Simulation summary

When HfMoN$_{2}$ (hafnium molybdenum nitride) in P$\bar{3}$m1, no. 164 is calculated with DFT-PBE, the average volume per atom is 11 Å³/atom.
We ran DFT (LDA) on HfNb$_{5}$CN$_{5}$ in P3m1, no. 156 (remark: doubtful: it includes the strain energy of another functional's geometry) and found that its formation energy per atom is -1.6 eV atom⁻¹.